Simulation summary

tetragonal Ba1 Cd2 Mg2 Te5 [No. 115] | r²SCAN | mass per unit volume: 4.96 g/cm³ | signed distance to the hull of all other phases (positive above): 48 meV/atom | cohesive energy Ec: 2.92 eV per atom
ZnB4Se3 [P-43m] | r²SCAN | mass per unit volume: 5.02 g/cm³ | signed distance to the hull of all other phases (positive above): 965 meV/atom | cohesive energy Ec: 3.63 eV per atom
orthorhombic O4 Sn1 W1 [No. 65] | r2SCAN+U | mass per unit volume: 8.50 g/cm³ | signed distance to the hull of all other phases (positive above): 17 meV/atom
orthorhombic Ir4 Ni1 Os1 Sb6 Ta3 Y3 [No. 25] | r²SCAN | mass per unit volume: 11.17 g/cm³ | signed distance to the hull of all other phases (positive above): 26 meV/atom | cohesive energy Ec: 5.95 eV per atom
rhombohedral Ti1 W3 [No. 166] | r²SCAN | mass per unit volume: 15.73 g/cm³ | signed distance to the hull of all other phases (positive above): 64 meV/atom | cohesive energy Ec: 7.17 eV per atom | DOS at the Fermi level: 0.90 per eV per atom
monoclinic Ca3 N7 Ti4 [No. 12] | r²SCAN | mass per unit volume: 4.10 g/cm³ | signed distance to the hull of all other phases (positive above): 37 meV/atom | cohesive energy Ec: 5.83 eV per atom | DOS at the Fermi level: 0.19 per eV per atom
tetragonal scheelite BiVO4 | r²SCAN | mass per unit volume: 7.06 g/cm³ | signed distance to the hull of all other phases (positive above): -61 meV/atom | cohesive energy Ec: 5.17 eV per atom; vs measured: BiVO4 (pucherite, Pbcn): density = 6.63 g/cm³ (calculated from unit cell, X-ray)
In5AlI8 [F-43m] | r2SCAN+rVV10 | mass per unit volume: 4.17 g/cm³ | signed distance to the hull of all other phases (positive above): 89 meV/atom | cohesive energy Ec: 2.55 eV per atom
cubic Al1 Nb6 Rh1 [No. 200] | r²SCAN | mass per unit volume: 8.30 g/cm³ | cohesive energy Ec: 6.22 eV per atom | DOS at the Fermi level: 0.953 per eV per atom
tetragonal Fe1 Te1 [No. 119] | r²SCAN | mass per unit volume: 5.42 g/cm³ | cohesive energy Ec: 3.42 eV per atom; vs measured: Fe1 Te1 (P4/nmm): cohesive energy = 650 kJ/mol (heats of formation); Fe1 Te1 (tetragonal, P4/nmm): density = 6.8 g/cm³ (298 K)
rhombohedral O1 Sn1 [No. 148] | r²SCAN | mass per unit volume: 5.15 g/cm³ | signed distance to the hull of all other phases (positive above): 111 meV/atom | cohesive energy Ec: 4.34 eV per atom; vs measured: O1 Sn1 (P4/nmm): cohesive energy = 833 kJ/mol (heats of formation); O1 Sn1 (tP4, P4/nmm): density = 6.45 g/cm³
orthorhombic Al2 As2 Se1 Zn1 [No. 36] | r2SCAN+rVV10 | mass per unit volume: 4.26 g/cm³ | cohesive energy Ec: 3.66 eV per atom
tetragonal Al5 Si1 Sr1 [No. 123] | r²SCAN | mass per unit volume: 2.81 g/cm³ | signed distance to the hull of all other phases (positive above): 318 meV/atom | cohesive energy Ec: 3.40 eV per atom | DOS at the Fermi level: 0.39 per eV per atom
trigonal As1 P1 [No. 156] | r2SCAN+D4 | mass per unit volume: 3.73 g/cm³ | signed distance to the hull of all other phases (positive above): 65 meV/atom
triclinic La1 Nb3 O14 Pb3 Ti1 [No. 1] | r²SCAN | mass per unit volume: 7.13 g/cm³ | signed distance to the hull of all other phases (positive above): 56 meV/atom | cohesive energy Ec: 6.11 eV per atom
cubic F3 O3 Ta2 [No. 199] | GGA-PBEsol | mass per unit volume: 6.25 g/cm³ | DOS at the Fermi level: 0.38 per eV per atom
tetragonal Bi4 Nb12 O13 Ta6 [No. 99] | r²SCAN | mass per unit volume: 9.75 g/cm³ | signed distance to the hull of all other phases (positive above): 96 meV/atom | cohesive energy Ec: 6.44 eV per atom | DOS at the Fermi level: 0.36 per eV per atom
tetragonal Cs1 In2 Sb2 [No. 139] | r2SCAN+rVV10 | mass per unit volume: 5.46 g/cm³ | signed distance to the hull of all other phases (positive above): 9 meV/atom | cohesive energy Ec: 2.73 eV per atom | DOS at the Fermi level: 0.16 per eV per atom
tetragonal N1 Zr2 [No. 141] | r²SCAN | mass per unit volume: 6.62 g/cm³ | signed distance to the hull of all other phases (positive above): 5 meV/atom | cohesive energy Ec: 6.76 eV per atom | DOS at the Fermi level: 0.41 per eV per atom
monoclinic S3 Si2 Te1 [No. 5] | r²SCAN | mass per unit volume: 3.01 g/cm³ | signed distance to the hull of all other phases (positive above): 50 meV/atom | cohesive energy Ec: 3.96 eV per atom
GdBiTi2O7 [P21] | r2SCAN+U | mass per unit volume: 7.08 g/cm³ | signed distance to the hull of all other phases (positive above): 13 meV/atom
CoSbS [Pca21] | r²SCAN | mass per unit volume: 7.09 g/cm³ | cohesive energy Ec: 3.75 eV per atom; vs measured: density = 7.02 g/cm³ (willyamite)
Ga2SbAs [Pmn21] | r2SCAN+rVV10 | mass per unit volume: 5.51 g/cm³ | cohesive energy Ec: 3.28 eV per atom
BaS2O6F2 [P-3m1] | r²SCAN | mass per unit volume: 3.06 g/cm³ | signed distance to the hull of all other phases (positive above): -14 meV/atom | cohesive energy Ec: 4.49 eV per atom
rhombohedral B2 Mo1 [No. 166] | r²SCAN | mass per unit volume: 7.23 g/cm³ | signed distance to the hull of all other phases (positive above): 59 meV/atom | cohesive energy Ec: 6.39 eV per atom | DOS at the Fermi level: 0.27 per eV per atom; vs measured: B2 Mo1 (hexagonal, P6/mmm): cohesive energy = 6.55 eV per atom (atomization energy from thermochemical data at 298 K); B2 Mo1 (phase not stated): density = 7.78 g/cm³ (X-ray density)
Ba3V2O8 [R-3m] | r2SCAN+U | mass per unit volume: 5.16 g/cm³ | signed distance to the hull of all other phases (positive above): -140 meV/atom; vs measured: density = 5.14 g/cm³ (hexagonal, 298 K)
rhombohedral Cs7 In5 Tl6 [No. 161] | r2SCAN+rVV10 | mass per unit volume: 5.25 g/cm³ | signed distance to the hull of all other phases (positive above): 51 meV/atom | cohesive energy Ec: 2.04 eV per atom
In6Se7 [P21/m] | r2SCAN+rVV10 | mass per unit volume: 6.16 g/cm³ | signed distance to the hull of all other phases (positive above): 16 meV/atom | cohesive energy Ec: 3.32 eV per atom
hexagonal Ge3 Ta3 Ti2 [No. 193] | r²SCAN | mass per unit volume: 11.07 g/cm³ | signed distance to the hull of all other phases (positive above): 31 meV/atom | cohesive energy Ec: 6.10 eV per atom | DOS at the Fermi level: 0.87 per eV per atom
rhombohedral Ca2 In2 N1 [No. 166] | r2SCAN+rVV10 | mass per unit volume: 4.70 g/cm³ | signed distance to the hull of all other phases (positive above): 67 meV/atom | cohesive energy Ec: 3.60 eV per atom | DOS at the Fermi level: 0.34 per eV per atom
ScHf4NbTc2O [P4/mmm] | r²SCAN | mass per unit volume: 11.33 g/cm³ | signed distance to the hull of all other phases (positive above): 72 meV/atom | cohesive energy Ec: 6.60 eV per atom | DOS at the Fermi level: 0.75 per eV per atom
hexagonal Ba1 Ge3 [No. 194] | r²SCAN | mass per unit volume: 5.66 g/cm³ | signed distance to the hull of all other phases (positive above): 83 meV/atom | cohesive energy Ec: 3.81 eV per atom | DOS at the Fermi level: 0.34 per eV per atom